HSE predicts that an oxygen divacancy (Vac_O–Vac_O) in zincite (zinc oxide) (charge +1, spin 1/2, about C1 symmetry, nucleus: Zn with 3 O at 1.94 to 1.95 Å, with the most spin) (remark: this charge is never the stable one) has an eQV_zz/h (⁶⁷Zn) of 38.5 MHz, an EFG asymmetry parameter η of 0.09, a net spin within the atom's Voronoi cell of 0.189 electrons, an integrated s spin density inside the atomic PAW sphere of 0.024 electrons, a local p-channel spin population (PAW-sphere projection) of 0.031 electrons and a d contribution to the site's PAW-sphere spin magnetisation of 0.005 electrons.